Computed values

Task: estimate the LAK with a full core hole on r2SCAN geometries result for an O atom (neighbours In at 2.01 Å (which has 5 O), In at 2.12 Å (4 O), In at 2.15 Å (6 O); 3.02 Å from the defect) at an O vacancy (charge 0; the missing O was bonded to 3 In and 1 Ga; nearest metals In at 1.8 Å, Ga at 1.9 Å, In at 2.6 Å, In at 3.4 Å and In at 3.6 Å) in amorphous InGaZnO_x (In/Ga/Zn molar ratio 2/1/1) (1 eV broadening, energies calibrated against the measured ZnO peak) (remark: such values missed their lab check; a learned potential made the glass).
Answer: onset of the O K-edge absorption (where the cross-section reaches 0.25 Mb) 530.99 eV, centroid of the O K-edge absorption (over 528 to 548 eV) 537.93 eV, peak energy of the O K-edge absorption (1st of 2 peaks) 532.8 eV and peak energy of the O K-edge absorption (2nd of 2 peaks) 538.5 eV

Task: estimate the r2SCAN with a full core hole result for an O atom (of a hydroxyl; neighbours Ga at 1.85 Å (which has 4 O), In at 2.21 Å (6 O); H at 1.000 Å; 1.0 Å from the defect) at interstitial H (charge +1; as a hydroxyl; nearest metals Ga at 2.4 Å, In at 2.6 Å, In at 2.9 Å, Zn at 3.0 Å and Ga at 3.1 Å) in amorphous InGaZnO_x (In/Ga/Zn molar ratio 2/3/1) (1 eV broadening, energies calibrated against the measured ZnO peak) (remark: such values missed their lab check; a learned potential made the glass; includes a lasting rearrangement of the glass).
Answer: onset of the O K-edge absorption (where the cross-section reaches 0.25 Mb) 533.31 eV, centroid of the O K-edge absorption (over 528 to 548 eV) 539.64 eV, peak energy of the O K-edge absorption (1st of 3 peaks) 535.7 eV, peak energy of the O K-edge absorption (2nd of 3 peaks) 538.3 eV and peak energy of the O K-edge absorption (3rd of 3 peaks) 543.6 eV

Q: What does LAK with a full core hole on r2SCAN geometries give for an O atom (neighbours Ga at 1.90 Å (which has 4 O), Ga at 1.93 Å (4 O), Ga at 2.21 Å (5 O), In at 2.22 Å (6 O)) in amorphous InGaZnO_x (In/Ga/Zn molar ratio 3/2/1) (undefected host, quenched structure no. 4, broadening width 1 eV, energies corrected to reproduce the experimental peak in ZnO) (remark: such values missed their lab check; a learned potential made the glass)?
A: The onset of the O K-edge absorption (where the cross-section reaches 0.25 Mb) is 532.61 eV, the centroid of the O K-edge absorption (over 528 to 548 eV) is 538.64 eV, the peak energy of the O K-edge absorption (1st of 2 peaks) is 534.6 eV and the peak energy of the O K-edge absorption (2nd of 2 peaks) is 541.0 eV.

Q: What does r2SCAN with half a core hole give for an O atom (neighbours Zn at 1.87 Å (which has 3 O), Zn at 1.92 Å (4 O), Zn at 1.92 Å (4 O)) in amorphous InGaZnO$_{4}$ with a low mass density of 5.24 g cm⁻³ (undefected host, quenched structure no. 8, broadening width 1 eV, energies corrected to reproduce the experimental peak in ZnO) (remark: such values missed their lab check; a learned potential made the glass)?
A: The onset of the O K-edge absorption (where the cross-section reaches 0.25 Mb) is 531.15 eV, the centroid of the O K-edge absorption (over 528 to 548 eV) is 538.47 eV, the peak energy of the O K-edge absorption (1st of 3 peaks) is 534.2 eV, the peak energy of the O K-edge absorption (2nd of 3 peaks) is 539.0 eV and the peak energy of the O K-edge absorption (3rd of 3 peaks) is 544.2 eV.

Q: What does LAK with a full core hole on r2SCAN geometries give for an O atom (neighbours Ga at 1.83 Å (which has 4 O), Ga at 1.84 Å (4 O), Zn at 2.02 Å (4 O)) in amorphous Ga-Zn oxide (Ga:Zn = 2:1) (defect-free, quenched sample 7, 1 eV broadening, energy scale calibrated to ZnO's measured peak) (remark: such values missed their lab check; a learned potential made the glass)?
A: The onset of the O K-edge absorption (where the cross-section reaches 0.25 Mb) is 532.69 eV, the centroid of the O K-edge absorption (over 528 to 548 eV) is 538.56 eV and the peak energy of the O K-edge absorption (the only peak) is 535.6 eV.